Calculated properties

compound	symmetry	case	functional	remark	A_iso(¹¹⁵In) [MHz]	anisotropic ¹¹⁵In hyperfine interaction constant b (A∥ = a + 2b) [MHz]
bixbyite indium(III) oxide	Ia-3	nearest-neighbor Hf_In–v_In pair, charge -1, spin 1/2, on the In site with 6 O at a mean 2.18 Å and the In site with 6 O at a mean 2.19 Å, about C1 symmetry, nucleus: In with 6 O at 2.10 to 2.27 Å, 2.22 Å from the atom with the most spin	r2SCAN on HSE06 geometries	this charge is never the stable one; the isotropic part lacks core polarization	-79.3	-2.75
zinc-blende InP	F-43m	As on In's site, charge +1, spin 1/2, about Td symmetry, nucleus: In with 4 P at 2.56 to 2.57 Å, 6.5 Å from the atom with the most spin, mean of 12 alike	PBEsol on HSE06 geometries	the isotropic part lacks core polarization	20.2	1.04
rutile tin dioxide	-	nearest-neighbor In_Sn–In_Sn pair, charge 0, spin 1, about Cs symmetry, nucleus: In with 6 O at 2.07 to 2.23 Å, part of the defect, 2.23 Å from the atom with the most spin	PBEsol on HSE06 geometries	not a gapped ground state in this method; the isotropic part lacks core polarization	-41.1	-0.61